## bare Ru(0001), methoxo(methyl)bis(methylcyclopentadienyl)hafnium adsorbed on a full inhibitor layer of butanal (bound by butanal → C4H7O* + ½ H2; 3.8 per nm²), less one molecule per cell,, 1.57 nm² cell
r2SCAN+rVV10 results
shortest distance from the molecule's C to the surface's Ru: 2.64 Å
height of the precursor's Hf above the undisturbed layer's top heavy atom: 0.5 Å
net Bader charge of the adsorbed molecule: 0.11 e